DFT results

## CH₃CCHC(CH₃)O surface species on a RuAl(100) slab with aluminum termination
rev-vdW-DF2 results
remark: this method missed its lab check
formation energy taking CH₄(g), H₂O(g) and H₂(g) as reference states: 3.81 eV

## incoming H atom adsorbed on Ru(10-15) with 5.9 C₂H₅ per nm² already on the surface, surface cell area 1.35 nm²
optB88-vdW//rev-vdW-DF2 results
remark: the same calculation in rev-vdW-DF2 missed its lab check on clean surfaces; the layer rearranges into a lower form than its reference; the search may have missed a lower arrangement of the layer
E_form (ref. H₂(g)): -0.54 eV
coverage-induced change in adsorption energy from the clean surface (positive if weaker): 0.07 eV